First-principles data

formula  symmetry  method  remark  result
Nb3HfO6  R-3  PBEsol  -  formation energy per atom -2.76 eV/atom
Na2ScSbSe4  P2/m  HSE06  doubtful  hole effective mass (harmonic mean over directions) 0.342 m₀
RuNiAl  P3m1  LDA  -  magnetic moment per atom 0.00 μB/atom
VSnS2Se2  P-3m1  r²SCAN+rVV10  -  magnetic moment per atom 0.17 μB/atom
stishovite (SiO2)  -  r2SCAN  doubtful  relative total energy (Fd-3m phase taken as zero) 119.2 meV atom⁻¹
AlCdSbSe  R3m  r2SCAN  -  lowest zone-center optical phonon frequency (negative if imaginary) 44.67 1/cm
C7Cl9N  Fdd2  M11  -  computed VBM–CBM gap 9.32 eV
C3H9ClGe  P21/m  r²SCAN+D3(BJ)  -  cell volume per atom 11.0 Å^3/atom